compound, space group, method, result
HfYBa₂O₆, Fm3̄m, DFT-r2SCAN, dNN(Hf–O) 2.07 Å; dNN(Y–O) 2.23 Å; dNN(Ba–O) 3.04 Å
Ir₂Rh₃Nb₃, Pmmm, DFT-r2SCAN, real dielectric function ε1(633 nm) 2.6; ε2 at 633 nm 38